Simulation summary

Formula & Space group & System & Functional & Surface energy [J/m2] \\
\hline
Pt2MoP7F24 & R3m & (10-14) surface & r²SCAN+rVV10 & 0.13 \\
La$_3$InB (lanthanum indium boride) & Pm$\bar{3}$m & (221)-oriented surface & DFT-r2SCAN & 0.81 \\
Mg9MnO10 & Cmmm & (110) surface & DFT-r2SCAN & 1.26 \\
MgIn$_2$Se$_4$ (magnesium indium selenide) & I$\bar{4}$ & (102)-oriented surface & r²SCAN+rVV10 & 0.65 \\
Lu16O23 & P1 & (11-1) surface & DFT-r2SCAN & 1.14 \\
Sc$_2$NiSi$_6$ (scandium nickel silicide) & Cmmm & (110)-oriented surface, no spin & DFT-r2SCAN & 1.44 \\
(010)-oriented perovskite CaTiO$_3$ surface & Pnma & - & DFT-r2SCAN & 1.15 \\
(0001)-oriented (COS)(CO$_2$)$_7$ surface & R3 & - & r²SCAN+rVV10 & 0.09 \\